DFT results

Task: estimate the PBEsol result for Mo2CuAl9 (P312).
Answer: density of states within about 0.4 eV of the Fermi level 0.482 states/eV per atom, shear modulus (Hill average) 38.57 GPa, Young's modulus (Hill average) 105.2 GPa, elastic constant C11 154.7 GPa, elastic constant C12 128.9 GPa and elastic constant C13 88.21 GPa

Q: What does AM05 give for Al5 N1 P3 Sb1 (Cm)?
A: The density of states within about 0.4 eV of the Fermi level is 0.081 states/eV per atom.

Q: What does SCAN give for rock-salt TiN?
A: The density of states within about 0.4 eV of the Fermi level is 0.412 states/eV per atom.

Task: estimate the MVS result for intermetallic Mg₃Pd₆Ag₂Au (C2/m) ((001)-plane biaxial strain: +0.8%).
Answer: density of states within about 0.4 eV of the Fermi level 0.297 states/eV per atom

Task: estimate the MS1 result for As6 Cd2 Ge3 Mg1 (C2).
Answer: density of states within about 0.4 eV of the Fermi level 0.164 states/eV per atom

Q: What does PBEsol give for intermetallic La₄Au₂Zn₃Ag₃ (Fmm2)?
A: The density of states within about 0.4 eV of the Fermi level is 0.721 states/eV per atom and the highest zone-centre vibration of the computed cell is 176.8 cm⁻¹.

Q: What does r2SCAN+D4 give for ordered Zn₀.₅Cd₀.₅S (P4/mmm)?
A: The density of states within about 0.4 eV of the Fermi level is 0.164 states/eV per atom.

Task: estimate the PBEsol result for Ag3 O4 Sb1 (P4̄3n) (uniaxial [110] strain of -1%).
Answer: density of states within about 0.4 eV of the Fermi level 0.386 states/eV per atom, energy relative to the unstrained cell 0.003 meV/atom and uniaxial stress, positive in tension -0.354 GPa

Q: What does PBEsol give for Mn3FeNi2Ge2 (Fmmm)?
A: The density of states within about 0.4 eV of the Fermi level is 0.831 states/eV per atom, the spin polarisation near the Fermi level is -9.05 %, the shear modulus (Hill average) is 80.23 GPa, the Young's modulus (Hill average) is 209.6 GPa, the highest zone-centre vibration of the computed cell is 316.1 cm⁻¹ and the largest spin moment on one atom is 2.483 μB.

Task: estimate the LDA result for intermetallic Ta₂Co (I4/mcm).
Answer: density of states within about 0.4 eV of the Fermi level 0.941 states/eV per atom

Task: estimate the r2SCAN result for TiSn3Se8 (P2/m) (+3.6% uniaxial strain along [100], other dimensions held).
Answer: density of states within about 0.4 eV of the Fermi level 0.234 states/eV per atom

Task: estimate the optPBE-vdW result for TiNb2Al9 (Fmmm) (at 5 GPa).
Answer: density of states within about 0.4 eV of the Fermi level 0.283 states/eV per atom

Q: What does rev-vdW-DF2 give for yttrium lutetium cobalt carbide (YLuCo₂C₂) (Fmmm)?
A: The density of states within about 0.4 eV of the Fermi level is 0.688 states/eV per atom, the spin polarisation near the Fermi level is -21.76 % and the largest spin moment on one atom is 0.372 μB.

Task: estimate the r2SCAN+D3(BJ) result for intermetallic Sc₈Li₃Mg (Cm).
Answer: density of states within about 0.4 eV of the Fermi level 1.242 states/eV per atom

Q: What does PBEsol give for niobium oxide (NbO₂) (Pa3̄)?
A: The density of states within about 0.4 eV of the Fermi level is 0.809 states/eV per atom.

Q: What does PBEsol give for As1 Au1 S1 (Pnma)?
A: The density of states within about 0.4 eV of the Fermi level is 0.204 states/eV per atom, the shear modulus (Hill average) is 9.17 GPa, the Young's modulus (Hill average) is 26.34 GPa, the Poisson's ratio (Hill average) is 0.437, the longitudinal speed of sound in a polycrystal is 3.291 km/s and the transverse speed of sound in a polycrystal is 1.103 km/s.